DFT results

- TiReMoS3Se3 (space group Cm, #8): HSE06+D3(BJ) (remark: doubtful: it includes the strain energy of another functional's geometry) formation energy -0.9 eV/atom
- MgSb2F8 (space group C2/m, #12): rVV10 formation energy -2.8 eV/atom
- Pd2GeSi (space group P4mm, #99): OFR2 (remark: doubtful: it includes the strain energy of another functional's geometry) formation energy -0.4 eV/atom
- Ti2In2N (space group R-3m): SevenNet-0 (machine-learned potential) formation energy -0.9 eV/atom
- Sn3Ge2 (space group R3m, #160): PBEsol formation energy 0.0 eV/atom
- CaLa2CBi (space group P4/mmm, #123): PET-OMat-S (machine-learned potential) formation energy -0.5 eV/atom
- Sn3GeC4 (space group P-43m, #215): MACE-MPA-0 (machine-learned potential) formation energy 0.7 eV/atom
- TiVO4 (space group C2/m, #12): r²SCAN formation energy -3.0 eV/atom
- 4H-BaRuO3 (space group P63/mmc): SevenNet-l3i5 (machine-learned potential) formation energy -1.8 eV/atom
- MgB7 (space group Imma): PET-OMat-S (machine-learned potential) formation energy -0.1 eV/atom
- Mg3La4Y (space group P4/mmm, #123): PBEsol formation energy 0.0 eV/atom
- TiTe (space group P4/nmm, #129), nanosheet, 1 ML: r²SCAN (remark: doubtful: it includes the strain energy of another functional's geometry) formation energy -0.7 eV/atom
- Zr4NiBi2 (space group I4/mcm, #140): HSE06 (remark: doubtful: it includes the strain energy of another functional's geometry) formation energy -0.4 eV/atom
- Ti2TaNbRu2Al10 (space group I4/mmm): r²SCAN formation energy -0.4 eV/atom
- RuIr2Si2 (space group P-3m1): MACE-MPA-0 (machine-learned potential) formation energy -0.5 eV/atom
- ZnSbI (space group Cmcm, #63): rVV10 formation energy -0.5 eV/atom